Calculated properties

We ran r²SCAN+U on Ca6Co3RhO12 in No. 2 and found that its elastic stiffness constant C45 is 15.8 GPa, its elastic stiffness constant C46 is 18.8 GPa and its elastic stiffness constant C56 is 17.0 GPa. We ran r²SCAN+rVV10 on C4H6CuO6 in No. 14 and found that its elastic stiffness constant C46 is -7.0 GPa. When Sr4CoTaO8 in No. 65 is calculated with r²SCAN+U, the elastic stiffness constant C11 is 261 GPa, the elastic stiffness constant C12 is 78.4 GPa, the elastic stiffness constant C13 is 93.1 GPa, the elastic stiffness constant C22 is 256 GPa, the elastic stiffness constant C23 is 74.9 GPa and the elastic stiffness constant C33 is 263 GPa. When Ca2Rh4GeP3 in No. 115 is calculated with r²SCAN, the elastic stiffness constant C11 is 198 GPa, the elastic stiffness constant C12 is 109 GPa, the elastic stiffness constant C13 is 120 GPa, the elastic stiffness constant C33 is 229 GPa, the elastic stiffness constant C44 is 61.6 GPa and the elastic stiffness constant C66 is 62.7 GPa. We ran r²SCAN on La2AgSn in No. 11 and found that its elastic stiffness constant C46 is -4.1 GPa. We ran r²SCAN on K3PuO4(OH)2·2H2O in P21/c and found that its elastic stiffness constant C11 is 50.0 GPa, its elastic stiffness constant C12 is 19.1 GPa, its elastic stiffness constant C13 is 27.8 GPa, its elastic stiffness constant C22 is 57.6 GPa, its elastic stiffness constant C23 is 20.2 GPa and its elastic stiffness constant C33 is 68.7 GPa. We ran r²SCAN on Pd2Cu9Au in No. 123 and found that its elastic stiffness constant C11 is 210 GPa, its elastic stiffness constant C12 is 144 GPa, its elastic stiffness constant C13 is 147 GPa, its elastic stiffness constant C33 is 208 GPa, its elastic stiffness constant C44 is 83.6 GPa and its elastic stiffness constant C66 is 81.6 GPa. We ran r²SCAN on Cr4Ga2CN in No. 164 and found that its elastic stiffness constant C11 is 264 GPa, its elastic stiffness constant C12 is 70.1 GPa, its elastic stiffness constant C13 is 85.1 GPa, its elastic stiffness constant C33 is 284 GPa, its elastic stiffness constant C44 is 121 GPa and its elastic stiffness constant C14 is -6.6 GPa. When PrMoO4Br in No. 2 is calculated with r²SCAN, the elastic stiffness constant C44 is 7.8 GPa, the elastic stiffness constant C55 is 25.1 GPa, the elastic stiffness constant C66 is 10.2 GPa, the elastic stiffness constant C14 is 4.7 GPa, the elastic stiffness constant C15 is 4.1 GPa and the elastic stiffness constant C16 is -7.7 GPa. We ran r²SCAN+rVV10 on Cu2ZnSnTe2Se2 in No. 5 and found that its elastic stiffness constant C44 is 34.6 GPa, its elastic stiffness constant C55 is 22.7 GPa, its elastic stiffness constant C66 is 35.4 GPa, its elastic stiffness constant C15 is -9.2 GPa, its elastic stiffness constant C25 is 0.3 GPa and its elastic stiffness constant C35 is 9.8 GPa. We ran r²SCAN on La3Cu2Si4 in No. 12 and found that its elastic stiffness constant C11 is 162 GPa, its elastic stiffness constant C12 is 54.9 GPa, its elastic stiffness constant C13 is 47.3 GPa, its elastic stiffness constant C22 is 172 GPa, its elastic stiffness constant C23 is 55.5 GPa and its elastic stiffness constant C33 is 175 GPa. We ran r²SCAN+rVV10 on Fe(C3H6O)2(SCN)2 in P-1 and found that its elastic stiffness constant C11 is 51.1 GPa, its elastic stiffness constant C12 is 5.5 GPa, its elastic stiffness constant C13 is 8.2 GPa, its elastic stiffness constant C22 is 20.5 GPa, its elastic stiffness constant C23 is 9.1 GPa and its elastic stiffness constant C33 is 20.3 GPa.